First-principles data

Compound, Case, Method, Remark, ⁶⁹Ga Fermi-contact hyperfine constant [MHz], ⁶⁹Ga principal hyperfine coupling (smallest in magnitude) [MHz], Principal ⁶⁹Ga hyperfine coupling constant of intermediate magnitude [MHz], Largest-magnitude principal value of the ⁶⁹Ga hyperfine tensor [MHz]
amorphous InGaZnO₄ (a-InGaZnO₄), "Ga atom (neighbours O at 1.82, 1.84 and 1.90 Å; nearest metal In at 3.11 Å; 1.85 Å from the defect) with the most spin in its sphere at an O vacancy (charge +1; the missing O was bonded to 2 In and 1 Ga; nearest metals Ga at 1.9 Å, In at 2.1 Å, In at 3.0 Å, Ga at 3.7 Å and Ga at 3.7 Å)", LAK on r2SCAN geometries, not checked against measurements; a learned potential made the glass; it may ionize in a larger cell; the isotropic part lacks core polarization; this form is never the stable one in HSE06, 2053, 1991, 1992, 2176
amorphous Ga2O3, "Ga atom (neighbours O at 1.83 and 1.91 Å; H at 1.56 Å; nearest metal Ga at 2.70 Å; 1.12 Å from the defect) at an O vacancy holding one H (charge 0; as H on metal; the missing O was bonded to 3 Ga; nearest metals Ga at 1.1 Å, Ga at 1.8 Å, Ga at 3.0 Å, Ga at 3.5 Å and Ga at 3.7 Å)", LAK on r2SCAN geometries, not checked against measurements; a learned potential made the glass; the isotropic part lacks core polarization; this form is never the stable one in HSE06, 33.0, -43.0, -47.0, 190